- Nb7Ge (#200): HSE06 volume per atom 18 Å^3/atom
- Pd4NiCuSn2 (#47), shear strain of +1.5% between the [010] and [001] directions: r²SCAN lowest q = 0 optical phonon frequency ν_opt (minus sign if imaginary) 83.61 cm^-1
- Mn5Si2Al (I4/mmm), on the lattice of Mn5Ga2Al: HSE06 magnetic moment per atom 2.0 μB/atom
- Sr2SiPtO6 (#87): N12 B0 188 GPa